formula, space group, system, method, remark, isotropic HFCC of niobium-93 [MHz]
monoclinic HfO₂, "P2₁/c, #14", "Nb-Zr pair (NbHf–ZrHf), charge 0, spin 1/2, about C1 symmetry, nucleus: Nb with 7 O at 2.00 to 2.26 Å, part of the defect and with the most spin", hybrid DFT (HSE06), "transition-metal guests' couplings missed their lab check; much of the isotropic part may be the PAW potential's error; the PAW potential put a test molecule's isotropic part far off; the orbital term is left out, and may be large", -250
monoclinic ZrO2, P21/c, "Cl on O's site next to Nb on Zr's site, charge -1, spin 1/2, on the O site with 3 Zr at a mean 2.09 Å, about C1 symmetry, nucleus: Nb with 6 O at 2.12 to 2.34 Å and 1 Cl at 2.39 Å, part of the defect and with the most spin", DD-PBE0 on HSE06 geometries, "transition-metal guests' couplings missed their lab check; much of the isotropic part may be the PAW potential's error; the PAW potential put a test molecule's isotropic part far off; the orbital term is left out, and may be large", -285